Calculated properties

Crystal  Space group  Case  Functional  Result
orthorhombic KCO2H  Cmcm  (100) plane strained biaxially by -2%  PET-OMat-S (machine-learned potential)  energy relative to the unstrained cell 1.371 meV/atom; mean in-plane stress, positive in tension -0.759 GPa
cubic Fe  Fm-3m  +1.5% uniaxial deformation along [111], cell otherwise fixed  EAM (force field)  energy relative to the unstrained cell 0.370 meV/atom; uniaxial stress, positive in tension 0.626 GPa
monoclinic ordered GaSb0.25As0.75  Cm  uniaxial strain ∥ [001]: +3%  N12  energy relative to the unstrained cell 6.533 meV/atom; uniaxial stress, positive in tension 3.041 GPa
trigonal Ga2Mg2S5  P-3m1  +2% biaxial strain parallel to (0001), zero out-of-plane strain  r²SCAN+D3(BJ)  energy relative to the unstrained cell 7.663 meV/atom; mean in-plane stress, positive in tension 3.107 GPa
orthorhombic Ti2BN  Cmcm  uniaxial strain ∥ [010]: -1.5%  PET-OMat-S (machine-learned potential)  energy relative to the unstrained cell 2.559 meV/atom; uniaxial stress, positive in tension -5.397 GPa
orthorhombic K4Au2PBi  Amm2  uniaxial strain ∥ [100]: +1%  GGA-PBEsol  energy relative to the unstrained cell 0.082 meV/atom; uniaxial stress, positive in tension 0.099 GPa
tetragonal CoB  I41/amd  (001) plane strained biaxially by +0.5%  r²SCAN  energy relative to the unstrained cell 0.594 meV/atom; mean in-plane stress, positive in tension 2.508 GPa
tetragonal TiTe3  P4/mmm  (110) plane strained biaxially by -2%  SevenNet-l3i5 (machine-learned potential)  energy relative to the unstrained cell 9.084 meV/atom; mean in-plane stress, positive in tension -2.812 GPa
orthorhombic PtIr7  Fmm2  +3% uniaxial deformation along [001], cell otherwise fixed  PET-OMAD-S (machine-learned potential)  energy relative to the unstrained cell 20.89 meV/atom; uniaxial stress, positive in tension 14.78 GPa
PdNi3B2  Fmm2  -1% uniaxial strain along [100]  MACE-MPA-0 (machine-learned potential)  energy relative to the unstrained cell 0.717 meV/atom; uniaxial stress, positive in tension -2.360 GPa
tetragonal Ni5PdPtCo  P4/mmm  uniaxial strain ∥ [110]: +0.5%  SevenNet-l3i5 (machine-learned potential)  energy relative to the unstrained cell 0.140 meV/atom; uniaxial stress, positive in tension 0.754 GPa
orthorhombic RhHfP  Pnma  +3% biaxial strain parallel to (001), zero out-of-plane strain  r²SCAN  energy relative to the unstrained cell 37.89 meV/atom; mean in-plane stress, positive in tension 12.53 GPa